Simulation summary

formula; symmetry; system; method; remark; result
Ge(001) surface with a 2×1 surface unit cell and Cl termination; -; neutral Bi atom on Ge's site, cell cross-section 1.28 nm² parallel to the surface; r2SCAN+rVV10; -; "average Bi–host bond length for Bi in the second atomic layer 2.76 Å; d̄(Bi–host), third layer, inter-row site 2.73 Å; mean Bi–host bond length in the third atomic layer (under a dimer row) 2.71 Å; ⟨d(Bi–host)⟩, layer 4, between dimer rows 2.72 Å; average Bi–host bond length, fourth atomic layer, beneath a dimer row 2.69 Å; average Bi–host bond length for Bi in the sixth atomic layer 2.69 Å"
fluorinated m-HfO2(001) with 7.6 bridging F/nm²; -; "N atom (bonded to H and 2 C, and to Hf of the surface; donating an H bond to O) of intact adsorbed HNMe2, at a coverage of 0.95/nm²"; r2SCAN+rVV10; "one of several forms of this termination; the surface is metastable, as it has a lower form"; "d(N–H) 1.02 Å; shortest N–C bond 1.47 Å; maximum N–C bond length 1.48 Å; bond length between adsorbate N and surface Hf 2.35 Å; H···A contact length of the donated hydrogen bond (A = O) 2.12 Å; z coordinate relative to the highest non-hydrogen atom of the slab without adsorbate 1.1 Å"
Si(100)-(2×1), with one F on each dimer atom; -; "etch step (*Si)SiF3 + Cl(g) → *Si• + SiClF3(g) (Cl• breaking the last Si-Si back bond; once the site has reacted with 2 F2), 1.18 nm² cell"; transition-state theory on HSE06-D3(BJ)//r2SCAN+rVV10 with a CCSD(T) cluster correction; "this method missed its lab check on barriers; a barrierless path may exist; its electronic state is in doubt; semilocal DFT tends to lower or remove radicals' barriers; without the halogen atom's spin-orbit coupling"; "log10 of the rate per empty site in s⁻¹ for gas-phase reactant at 1 Torr crossing the barrier at 25 °C -2.3; log10 of the rate per empty site in s⁻¹ for gas-phase reactant at 1 Torr crossing the barrier at 250 °C 0.5; log10 of the rate per empty site in s⁻¹ for gas-phase reactant at 1 Torr crossing the barrier at 600 °C 2.1"
4H-carborundum; P6_3mc; defect pair of As substituting for Si and Ga substituting for Si, 4H stacking, defect charge 0, Si site with 4×C at 1.88 to 1.89 Å plus Si site with 4×C at 1.89 to 1.90 Å; r²SCAN; -; "average net Bader charge of 2 silicon atoms at a distance of 3.4 Å from the defect centre 2.77 e; average net Bader charge of 2 silicon atoms at a distance of 4.1 Å from the defect centre 2.77 e; average net Bader charge of 2 silicon atoms at a distance of 4.4 Å from the defect centre 2.79 e"
Si4O5N2 layer on the (001) surface of silicon; -; "added F atom (bonded to 1 Si at 1.60 Å; 0.3 Å into the amorphous Si4O5N2 from the interface) at a Si dangling bond (backed by three Si, a model of the Pb1 centre) with added F (charge 0; 0.4 Å into the Si from the interface) in a stack"; r2SCAN ΔSCF on HSE06 geometries; "atoms' shifts narrowly missed their lab check; one small model of the interface"; F 1s peak position in binding energy (zero at the Si VBM, one-point experimental calibration) 685.13 eV
O vacancy near the interface of nitrided SiO2 on 4H-SiC(11-20); -; interface 1, depth 0.6 Å into a-SiO2, 2 silicon neighbors; HSE; "one site in one model; one charge is only metastable; the defect moves or rebonds away from this site; this method missed its lab check; includes rebonding"; "ε_vert(-2 → -1) − E_VBM of 4H-SiC 2.54 eV; reorganization energy in the final charge state, q = -2 → -1 0.82 eV; ΔQ (-1/-2) 11.5 amu^½ Å"
Ni2Si; Pnma; V on Ni's site, the lowest of the inequivalent sites; optB86b-vdW on r2SCAN geometries; not checked against measurements; solution energy of V relative to bulk V and bulk Ni 0.65 eV
the aqueous cleavage of the Si-N bond of Si(NH2)3-NH2 (a cluster model of silicon nitride) by H3PO4; -; 4 further explicit waters, etchant at 1 mol/L, associative path; ωB97M-V/C-PCM//B3LYP-D4; "this method missed its lab check; the change with temperature is unreliable; ωB97M-V's Si-N barriers are far below those from measured etch rates"; "log₁₀(k_TST/s⁻¹) per bond (80 °C, [etchant] = 1 M) 4.3; log₁₀(k_TST/s⁻¹) per bond (160 °C, [etchant] = 1 M) 5.9"
cubic Y2O3; Ia-3; Hf on Y's site next to a vacancy of Y, charge -2, on the Y site with 6 O at 2.28 Å and the Y site with 6 O at 2.25 to 2.33 Å, atom: O with 1 Hf at 2.07 Å, 2 Y at 2.18 to 2.19 Å and 1 O at 2.69 Å, 2.1 Å from the defect; PBEsol ΔSCF on r2SCAN geometries; such values missed their lab check; O 1s BE shift vs. pristine crystal -0.76 eV
dried amorphous SiO2, with strained, exposed Si and 1.4 free OH per nm²; -; Mg atom (bonded to 6 C, and to O of the surface) of intact adsorbed MgCp2, coverage 0.69 per nm²; HSE06 ΔSCF on r2SCAN+rVV10 geometries; "not checked against measurements; one small patch, and a learned potential made the glass; the surface is metastable, as it has a lower form; partly dissociated, with a bond stretched by over 18%; at best metastable, as a reacted form is lower"; Mg 2p3/2 CLS relative to Mg with 10 C neighbors in gaseous Mg(C5H5)2 0.71 eV
iridium (Ir); Fm-3m; Ga randomly substituted for Ir, N_defects/N_sites = 12.0/100; GGA-PBEsol; -; "shortest Ga–Ga distance 2.72 Å; shortest Ga–Ir distance 2.61 Å; shortest Ir–Ir distance 2.65 Å"
hydrolytic Si–O cleavage facilitated by aqueous F⁻ in a Si(OSiH3)2F-OSiH3 cluster representing SiO2; -; associative attack at 1 molar etchant, with 3 more water molecules included explicitly; r2SCAN-D4/SMD//B3LYP-D4; this method missed its lab check; Gibbs free energy of the third intermediate (adduct) relative to the separated reactants at 25 °C 43.9 kJ/mol